Calculated properties

| Formula | System | Method | Remark | Result |
|---|---|---|---|---|
| hydroxylated α-Al2O3(0001) surface (15.3 bridging OH nm⁻²) | reaction O-H* + (O)2MoF4* → (O)3MoF3* + HF (later ligand exchange; following O-H* + MoF6 → O-MoF5* + HF and then O-H* + O-MoF5* → (O)2MoF4* + HF; the grafted Mo is bonded to two O and one OH of the surface), 1.37 nm² supercell | ωB97M-V//r2SCAN+rVV10 | r2SCAN+rVV10 missed its lab check on barriers; the path ends above the lowest product, and the step's own rise may be far lower | ΔE‡_overall, largest rise from any state to a subsequent one, desorption step included 0.94 eV |
| H-terminated Si(100)-(2×1) (one H per dimer atom) | etch step (*Si)2(*SiH)Si• + XeF2(g) → (*Si)2(*SiH)SiF + XeF(g) (the dangling bond taking F from XeF2), cell area 1.18 nm² | HSE06-D3(BJ)//r2SCAN+rVV10 with a ωB97M-V cluster correction | r2SCAN+rVV10 missed its lab check on barriers; no saddle was found; other bonds change too; semilocal DFT tends to lower or remove radicals' barriers | ΔE_overall (maximum of later-state minus earlier-state energy, incl. desorption) 3.22 eV |
| β-Si3N4(0001) with 6.0 NH2 and 6.0 NH per nm² | reaction N-H* + N-SiHCl2* → (N)2SiHCl* + HCl (later ligand exchange; following N-H* + SiHCl3 → N-SiHCl2* + HCl; the grafted Si is bonded to one NH of the surface), 1.50 nm² cell | r2SCAN+rVV10 | this method missed its lab check on barriers; a higher saddle may lie on the way; the path ends above the lowest product, and the step's own rise may be far lower; the saddle covers only a later part of the step | ΔE‡_overall, largest rise from any state to a subsequent one, desorption step included 1.88 eV |
| near-surface diffusion of atomic F into the Ru(10-10) slab | fluorine at 1.4 atoms per nm², moving from its lowest energy minimum at depths up to 2.15 Å to its lowest at depths of 2.15 to 4.3 Å | RPBE on rescaled rev-vdW-DF2 geometries | not checked against measurements; a host atom moved far off its site | energy barrier for the entire pathway, neglecting zero-point vibrational energy 2.31 eV |
| AlN(10-10), with one NH2 on each top Al and one H on each top N | reaction N-H* + Ti(NMe2)4 → N-Ti(NMe2)3* + HNMe2 (first ligand exchange), 0.93 nm² cell | r2SCAN+rVV10 | this method missed its lab check on barriers; other bonds change too; the path ends above the lowest product, and the step's own rise may be far lower | effective activation barrier E_eff (maximum height of any state above any preceding state, desorption included) 1.39 eV |
| inward diffusion of N at the Mo(100) surface | the most weakly bound atom of an adsorbed layer of 5.0 N atoms/nm² (4 per cell), with the others left on the surface, from its most stable site up to 2.15 Å deep to that 2.15 to 4.3 Å deep | BEEF-vdW on rescaled rev-vdW-DF2 geometries | not checked against measurements | energy barrier for the entire pathway, neglecting zero-point vibrational energy 1.67 eV |
| C in-diffusion at the Si/Ti-terminated C54-TiSi2(131) surface | cell axes ordered a < b < c, 1.4 C/nm², surface → subsurface (0–2.15 Å), most stable sites | RPBE on rescaled rev-vdW-DF2 geometries | not checked against measurements; the highest saddle may be that of a move along the surface; the saddle leads to a state with a displaced host atom | energy barrier for the entire pathway, neglecting zero-point vibrational energy 0.63 eV |
| LiF(100) | ligand transfer F* + SiI4 → I* + SiFI3, which hands I to a top Li atom (originally bonded to 5 F), 1.18 nm² supercell | rev-vdW-DF2//r2SCAN+rVV10 | r2SCAN+rVV10 missed its lab check on barriers; the product has a lower form | max_(i<j) (Ej − Ei) along the reaction path, including desorption 1.56 eV |
| outward diffusion of N at the Al/Ni-terminated NiAl(110) surface | the most weakly bound atom of an adsorbed layer of 10.0 N atoms/nm² (7 per cell), with the others left on the surface, from its most stable site 2.15 to 4.3 Å deep to that up to 2.15 Å deep | r2SCAN+rVV10 on rescaled rev-vdW-DF2 geometries | not checked against measurements; the layer reconstructs the surface, and other reconstructions may be lower | energy barrier for the entire pathway, neglecting zero-point vibrational energy 0.05 eV |
| near-surface diffusion of atomic F into the Pd(111) slab | 1.7 F atoms/nm² coverage, out of the favoured surface site into the favoured site 2.15 to 4.3 Å below the surface | r2SCAN+rVV10 on rescaled rev-vdW-DF2 geometries | not checked against measurements; the saddle leads to a state with a displaced host atom | energy barrier for the entire pathway, neglecting zero-point vibrational energy 3.80 eV |
| α-AlF3(01-12) at the pentacoordinated surface site | ligand transfer F* + SiBr4 → Br* + SiFBr3, which hands Br to a top Al atom (originally bonded to 5 F), 1.92 nm² supercell | rev-vdW-DF2//r2SCAN+rVV10 | r2SCAN+rVV10 missed its lab check on barriers; a more strongly bound state lies off this path; the ligand ends on another atom | max_(i<j) (Ej − Ei) along the reaction path, including desorption 0.39 eV |
| adsorbate-free β-Ga2O3(010) | etch step (*F)(*O)2(*OH)GaF2 → the surface without it + GaF3(g) (GaF3 leaving; once the site has reacted with 3 HF), cell area 1.37 nm² | RPBE//r2SCAN+rVV10 | not checked against measurements; it's only for a move to another site; other bonds change too; the saddle may be that of another motion; the surface is metastable, as it has a lower form | ΔE_overall (maximum of later-state minus earlier-state energy, incl. desorption) 1.74 eV |
| amorphous InGaZnO4 with 6.9 OH per nm² | etch step *Zn + *OH + HF(g) + NH3(g) → *Zn-F + H2O(g) + NH3(g) (HF turning OH into H2O, with NH3 as the proton's relay, with its F going to Zn), 1.16 nm² cell | rev-vdW-DF2//r2SCAN+rVV10 | not checked against measurements; a better way to the gas may need less; a higher saddle may lie on the way; one patch of a glass that a learned potential made; the saddle covers only a later part of the step; the surface is metastable, as it has a lower form | max_(i<j) (Ej − Ei) along the reaction path, including desorption 1.94 eV |
| sixfold-coordinated site on ScF3(100) | ligand transfer F* + Hacac → acac* + HF, which hands acac to a top Sc atom (originally bonded to 6 F), 1.62 nm² supercell | rev-vdW-DF2//r2SCAN+rVV10 | r2SCAN+rVV10 missed its lab check on barriers; a higher saddle may lie on the way; a lower path may exist; a more strongly bound state lies off this path; the barrier may be largely the molecule's release from another site; the saddle covers only part of the step | max_(i<j) (Ej − Ei) along the reaction path, including desorption 0.90 eV |
| B diffusion away from the bulk at the Si-terminated ZrSi2(021) surface | cell axes with c < a < b, B density 1.6 nm⁻², from the best site ≤ 2.58 Å beneath the surface to the best surface site | r2SCAN+rVV10 on rescaled rev-vdW-DF2 geometries | not checked against measurements; metastable, as a structure with a displaced host atom lies lower; the saddle leads to a state with a displaced host atom | energy barrier for the entire pathway, neglecting zero-point vibrational energy 0.48 eV |
| amorphous SiO2 with 4.1 OH per nm² | reaction O-H* + O-Al(NMe2)2* → (O)2Al(NMe2)* + HNMe2 (later ligand exchange; following O-H* + Al(NMe2)3 → O-Al(NMe2)2* + HNMe2; the grafted Al is bonded to one O and one OH of the surface), 1.45 nm² cell | RPBE//r2SCAN+rVV10 | r2SCAN+rVV10 missed its lab check on barriers; may be largely strain; one patch of a glass that a learned potential made; the path ends above the lowest product, and the step's own rise may be far lower | effective activation barrier E_eff (maximum height of any state above any preceding state, desorption included) 1.10 eV |
| bare (110) surface of In0.5Ga0.5As | etch step *AsH2 + *AsH → *As + AsH3(g) (AsH3 forming from AsH2 and a neighbouring AsH; once the site has reacted with 3 HBr), cell area 1.46 nm² | RPBE//r2SCAN+rVV10 | not checked against measurements; a better way to the gas may need less; a higher saddle may lie on the way; the alloy is an ordered stand-in; the initial surface may have a lower form | ΔE_overall (maximum of later-state minus earlier-state energy, incl. desorption) 1.59 eV |
| LaF3(0001) | ligand transfer F* + AlCl(CH3)2 → Cl* + AlF(CH3)2, which hands Cl to a top La atom (originally bonded to 9 F; already with 1 Cl in place of as many F), 1.33 nm² cell | rev-vdW-DF2//r2SCAN+rVV10 | r2SCAN+rVV10 missed its lab check on barriers; a higher saddle may lie on the way; a lower path may exist; a more strongly bound state lies off this path; other bonds change too; the ligand ends on another atom; the products lie above the transition state; the saddle covers only part of the step; the saddle may be that of another motion | max_(i<j) (Ej − Ei) along the reaction path, including desorption 1.25 eV |
| inward N diffusion at the tetragonal MoSi2(110) surface with Mo/Si termination | θ_N = 9.3 nm⁻² (5 atoms/cell), least-bound adatom, IS: lowest on-surface minimum, FS: lowest subsurface minimum at depth ≤ 2.15 Å, rest of the adlayer still adsorbed | r2SCAN+rVV10 on rescaled rev-vdW-DF2 geometries | not checked against measurements; the layer reconstructs the surface, and other reconstructions may be lower; metastable, as a structure with another adatom moved lies lower; a whole plane shifted sideways, so it may depend on the slab's size | energy barrier for the entire pathway, neglecting zero-point vibrational energy 1.25 eV |
| hydroxylated bixbyite In2O3(111), with 3.4 bridging OH per nm² | reaction O-H* + SiH2(NEt2)2 → O-SiH2(NEt2)* + HNEt2 (first ligand exchange), 1.78 nm² cell | HSE06-D3(BJ)//r2SCAN+rVV10 | r2SCAN+rVV10 missed its lab check on barriers; no saddle was found; the barrier from the intact adsorbed state is unknown | ΔE‡_overall, largest rise from any state to a subsequent one, desorption step included 0.25 eV |
| C diffusion from a deeper to a shallower site at Al/Ru-terminated RuAl(110) | areal density 1.3 C atoms/nm², from the strongest binding site no more than 2.15 Å below the surface to the strongest one on it | BEEF-vdW on rescaled rev-vdW-DF2 geometries | not checked against measurements | energy barrier for the entire pathway, neglecting zero-point vibrational energy 0.52 eV |
| inward migration of F at the PtSi(011) surface with Si termination | b < a < c, 1.3 F/nm², surface to ≤ 2.37 Å subsurface, most stable sites | r2SCAN+rVV10 on rescaled rev-vdW-DF2 geometries | not checked against measurements; the saddle leads to a state with a displaced host atom | energy barrier for the entire pathway, neglecting zero-point vibrational energy 4.67 eV |
| outward diffusion of F at the stepped Ir(211) surface | the most weakly bound atom of an adsorbed layer of 5.5 F atoms/nm² (4 per cell), with the others left on the surface, from its most stable site up to 2.15 Å deep to that on the surface | RPBE on rescaled rev-vdW-DF2 geometries | not checked against measurements; a host atom moved far off its site; metastable, as a structure with a displaced host atom lies lower; the saddle leads to a state with a displaced host atom | energy barrier for the entire pathway, neglecting zero-point vibrational energy 0.07 eV |